Calculated properties

At the HSE level, tetragonal C₄CoHgN₄Se₄ (I-4) ((001) plane strained biaxially by +1.6%, remaining dimensions unchanged) shows an average electron effective mass of 4.11 m_e.
At the HSE level, cubic CaSiO3 perovskite (Pm-3m) (-0.75% biaxial strain in the (001) plane) shows an average electron effective mass of 0.38 m_e.
According to DFT-LDA, triclinic C₄H₈N₁₀O₈ (P-1) (remark: doubtful) has an average electron effective mass of 4.51 m_e.
According to GGA-PBEsol, trigonal LaO₃Sc (P3m1) has an average electron effective mass of 1.01 m_e.
According to GGA-PBEsol, tetragonal Li₃NbO₈ (I-42m) has an average electron effective mass of 0.88 m_e.
According to PBEsol+D3(BJ), cubic FNa₃Te (Pm-3m) (+0.5% (001) biaxial strain) has an average electron effective mass of 0.23 m_e.
According to r2SCAN+D3(BJ), orthorhombic F₃GeI (Cmc2₁) (P = 3 GPa) has an average electron effective mass of 0.53 m_e.
At the HSE level, rhombohedral ordered K₀.₅Na₀.₅SrCl₃ (R3) (uniaxial ε_[11-20] = +2.25%, ε⊥ = 0) shows an average electron effective mass of 0.44 m_e.
According to MS-PBEl, monoclinic B₂Ge₂H₁₂N₂ (P2₁/c) (P = 2 GPa) has an average electron effective mass of 0.61 m_e.
According to vdW-DF-cx, MgCN2 (R-3m) (-3% uniaxial strain along [0001]) has an average electron effective mass of 0.97 m_e.
According to r²SCAN, wolframite-type MgWO4 (P2/c) has an average electron effective mass of 2.33 m_e.
At the GGA-PBEsol level, tetragonal CuInO₃Pb₂S (P4/nmm) (remark: doubtful: the gap is so narrow that the bands may be inverted) shows an average electron effective mass of 0.35 m_e.
According to GGA-PBEsol, cubic HfKO₆TiY (F-43m) (P = 8 GPa) has an average electron effective mass of 0.48 m_e.
At the GGA-PBEsol level, Ga4TiO8 (C2/m) (at 4 GPa) shows an average electron effective mass of 0.93 m_e.
According to r²SCAN, delafossite CuO₂Sc (R-3m) (+4.5% (0001) biaxial strain) has an average electron effective mass of 0.74 m_e.
According to r²SCAN, cubic Mg₆O₈Sn (Fm-3m) ((001) plane strained biaxially by +1.5%, remaining dimensions unchanged) has an average electron effective mass of 0.35 m_e.
At the rVV10 level, monoclinic C₇H₈S (P2₁) ((010) plane strained biaxially by +3.6%, remaining dimensions unchanged) shows an average electron effective mass of 1.46 m_e.
According to rev-vdW-DF2, Sn4HfS4Se6 (P3m1) (on the lattice of Sn4GeS4Se6) has an average electron effective mass of 0.39 m_e.
At the HSE level, Ge-III (+1% (001) biaxial strain) shows an average electron effective mass of 0.10 m_e. Experiment gives unstrained Ge (Fd-3m) an electron mass of 1.64 m_e (heavy electrons (larger of two masses)).
At the GGA-PBEsol level, wolframite-type InO₄V (P2/c) (+2% (100) biaxial strain) (remark: doubtful) shows an average electron effective mass of 2.27 m_e.
According to r²SCAN, GaAl5P5As (P3m1) (-3.6% biaxial strain in the (0001) plane) has an average electron effective mass of 0.32 m_e.
According to r²SCAN, rhombohedral HgPb₃STe₃ (R3m) (remark: doubtful: the gap is so narrow that the bands may be inverted) has an average electron effective mass of 0.19 m_e.
According to r2SCAN+D3(BJ), triclinic C₈H₁₆N₂O₈S₂ (P-1) (remark: doubtful: the cell isn't fully relaxed) has an average electron effective mass of 4.10 m_e.
At the r2SCAN+D4 level, rhombohedral BiCsNaTl (R3m) shows an average electron effective mass of 0.34 m_e.